Q: What does ωB97M-V//ωB97X-D3(BJ) give for the gas-phase dissociative ionization e⁻ + TiCl3(hmds) → TiCl2(hmds)⁺ (rearranged) + Cl + 2 e⁻ (hmds: bis(trimethylsilyl)amido) (remark: not checked against measurements)?
A: The thermodynamic threshold energy at 0 K is 10.51 eV.

Task: estimate the CCSD(T)//ωB97X-D3(BJ) result for the gas-phase dissociative ionization e⁻ + Ge(NHMe)(NEtMe) → Ge(NEtMe) + NHMe⁺ (rearranged) + 2 e⁻ (remark: not checked against measurements).
Answer: thermodynamic threshold energy at 0 K 9.29 eV